{"compound": "MgPb2Br5Cl", "space_group": "Cm", "method": "SCAN+rVV10", "mean electron effective mass [electron masses]": 0.55}
{"compound": "BiAuRbCs", "space_group": "Ama2", "system": "on the lattice of CsKAuBi", "method": "DFT-r2SCAN", "remark": "without LO-TO splitting", "highest zone-center phonon frequency [cm⁻¹]": 149}
{"compound": "ordered HgTe₀.₂₅S₀.₇₅", "space_group": "P4̄3m", "method": "PET-OMat-S+D3(BJ) (machine-learned potential)", "formation energy [eV per atom]": -0.15}
{"compound": "ZnCrP2O7", "space_group": "P1", "method": "DFT-PBEsol", "net magnetic moment [μB per atom]": 0.36}
{"compound": "PbGe₂", "space_group": "P3̄m1", "method": "DFT-PBEsol", "remark": "without LO-TO splitting", "highest zone-center phonon frequency [cm⁻¹]": 242}
{"compound": "BiIr₂Zr₂Sb", "space_group": "P4̄m2", "method": "DFT (LDA)", "lowest optical phonon at the zone centre (negative if imaginary) [cm⁻¹]": 93.80}
{"compound": "SnCuScS₃", "space_group": "P2₁/m", "method": "DFT-PBEsol", "calculated smallest direct gap [eV]": 1.170}
{"compound": "AlGa₄Ba₄Si₃", "space_group": "I4̄2m", "method": "DFT-PBEsol", "volume [Å³ per atom]": 26.5}
{"compound": "InK₂Br₅", "space_group": "C2", "method": "MACE-MPA-0 (machine-learned potential)", "lowest optical phonon at the zone centre (negative if imaginary) [cm⁻¹]": 18.57}
{"compound": "ordered PtSi₀.₂₅Ge₀.₇₅", "space_group": "Pmm2", "method": "SevenNet-l3i5 (machine-learned potential)", "remark": "doubtful: it relaxed to a cell whose proportions differ from the given one's by over 8%", "formation energy [eV per atom]": 0.29}
{"compound": "Ga₃P₂As", "space_group": "C222", "method": "PET-OMAD-S+D3(BJ) (machine-learned potential)", "formation energy [eV per atom]": -0.34}
{"compound": "AlSc₃C", "space_group": "Cmmm", "system": "on the lattice of Sc3AlO", "method": "DFT-PBEsol", "remark": "doubtful", "electron-phonon coupling constant λ": 0.282, "electrons' mean free path at 300 K [nm]": 3.870}